{"formula": "4H-SiC", "sg": "P63mc", "case": "Sc on Si's site next to interstitial C, 4H polytype, charge -2, Cs symmetry", "xc": "RPBE at r2SCAN's lattice", "C–C bond length at the defect [Å]": 1.389}